According to DFT-r2SCAN, the (100) face of Bi3Ir3O11 (space group #201) has a workfunction of 4.57 eV.

At the DFT-PBEsol level, the (110) face of CuAuSn (space group #139) shows a workfunction of 4.52 eV.

According to DFT-r2SCAN, the (10-10) face of CoZn3 (space group #194) has a workfunction of 4.48 eV.

According to DFT-r2SCAN, the (111) face of Ta6AlSb (space group #200) has a workfunction of 3.86 eV.

At the DFT-r2SCAN level, the (11-20) face of Zr5HgPb3 (space group #193) shows a workfunction of 3.93 eV.

At the DFT-r2SCAN level, the (110) face of Heusler Fe2MnSi shows a workfunction of 4.71 eV.

At the DFT-r2SCAN level, the (0001) face of CoTa3S6 (space group #182) shows a workfunction of 4.52 eV.

According to DFT-r2SCAN, the (11-24) surface of Sc2Al (space group P63/mmc) has a workfunction of 3.69 eV.

According to DFT-r2SCAN, the (01-15) face of Ga2Hf5N3 (space group #166) has a workfunction of 3.62 eV.

At the r2SCAN+rVV10 level, the (001) face of CuHgTe2 (space group #122) shows a workfunction of 5.10 eV.

According to DFT-r2SCAN, the (103) face of Mn5Co3 (space group #123) has a workfunction of 4.20 eV.

At the DFT-r2SCAN level, the (10-2) face of MnVTe3 (space group #11) shows a workfunction of 5.22 eV.

At the DFT-r2SCAN level, the (10-14) face of NdTh (space group #166) shows a workfunction of 3.06 eV.

According to DFT-r2SCAN, the (11-22) face of SrPt2B (space group #180) has a workfunction of 3.31 eV.

According to DFT-r2SCAN, the (10-10) face of HfNbInC (space group #186) has a workfunction of 3.97 eV.

According to DFT-r2SCAN, the (112) face of Pr3Ge2Si2 (space group #71) has a workfunction of 3.45 eV.

At the DFT-r2SCAN level, the (010) surface of PmCu (space group Cmcm) shows a workfunction of 2.78 eV.

According to DFT-r2SCAN, the (010) face of MnNi2 (space group #65) has a workfunction of 4.41 eV.

According to DFT-r2SCAN, the (211) face of Sr2Rh (space group #225) has a workfunction of 2.49 eV.

At the DFT-r2SCAN level, the (021) face of Y2FeCo2 (space group #64) shows a workfunction of 2.75 eV.

At the DFT-r2SCAN level, the (11-20) surface of Th2TcAl3 (space group P63/mmc) shows a workfunction of 3.53 eV.

According to DFT-r2SCAN, the (112) face of HfCuGeAs (space group #129) has a workfunction of 4.43 eV.

At the DFT-r2SCAN level, the (301) face of MgPd4H4 (space group #87) shows a workfunction of 4.63 eV.

According to DFT-r2SCAN, the (131) surface of ZrTi2Ge (space group Cmcm) has a workfunction of 4.26 eV.